Computed values

DFT-r2SCAN run on germanium in #227, ordered alloy with S substituting for 1 of 16 Ge atoms, Ge15S (R3m), uncharged cell, stretched in the [111] direction with all other strains free to relax finished: shortest Ge-S distance (among the unstrained crystal's neighbours, at the highest stress) = 2.43 Å, longest Ge-S distance (among the unstrained crystal's neighbours, at the highest stress) = 3.49 Å, shortest Ge-Ge distance (among the unstrained crystal's neighbours, at the highest stress) = 2.41 Å, longest Ge-Ge distance (among the unstrained crystal's neighbours, at the highest stress) = 2.90 Å